{"compound": "iridium (111) surface, bare before adsorption, with 15.7 × 10¹⁴ H atoms/cm² adsorbed", "system": "0.76 nm² cell", "method": "r2SCAN+rVV10", "remark": "this method missed its lab check on level shifts", "electron work function [eV]": 5.05, "Φ(modified) − Φ(unmodified) [eV]": -0.60}